Hf5Si (R32) by OFR2 → theoretical band-gap energy 0.0 eV
Cd2 Hg1 S6 Zn3 (#156), +1% biaxial strain in the (10-10) plane by HSEsol+SOC → theoretical band-gap energy 1.7 eV
B1 ZnO, +1% uniaxial strain along [001] by DFT (PBEsol) → theoretical band-gap energy 0.8 eV; vs experiment: ZnO (phase not stated): band gap 3.4 eV (intrinsic, undoped)
ordered Sc₀.₇₅In₀.₂₅N (#65), +4.5% biaxial strain in the (001) plane, other dimensions held by DFT (r2SCAN) → theoretical band-gap energy 1.0 eV
Cr1 Mo1 Pt4 (#123) by DFT (r2SCAN) → theoretical band-gap energy 0.0 eV
In2 S2 Se1 (#44) by DFT (r2SCAN) → theoretical band-gap energy 0.7 eV
Cu1 Ge1 In1 O6 Si1 (#146) by hybrid DFT (HSE06) (remark: doubtful) → theoretical band-gap energy 1.2 eV
ordered In₀.₅Ga₀.₅Te (#123), at 3 GPa by r2SCAN+rVV10 → theoretical band-gap energy 0.0 eV
Au3VSe4 (P-43m), -0.75% biaxial strain in the (110) plane by DFT (PBEsol) → theoretical band-gap energy 0.5 eV
Mg2Pb3S5 (R-3m) by PBEsol0 → theoretical band-gap energy 1.1 eV
L12 CrPd3 (Pm-3m), -1% uniaxial strain along [001] by MS0 → theoretical band-gap energy 0.0 eV
Al2 S4 Sr1 (#66), on the lattice of SrAl2Se4 by hybrid DFT (HSE06) → theoretical band-gap energy 4.4 eV
Hg3TeS2 (C2) by hybrid DFT (HSE06) → theoretical band-gap energy 2.2 eV
Sr3Ti2ZrO9 (P-3m1) by GW (G0W0@HSE06) → theoretical band-gap energy 4.2 eV
C2 Ca3 Se1 Si1 (#65) by hybrid DFT (HSE06) → theoretical band-gap energy 1.4 eV
ThCr2Si2-type SrCo₂Si₂ by hybrid DFT (HSE06) → theoretical band-gap energy 0.0 eV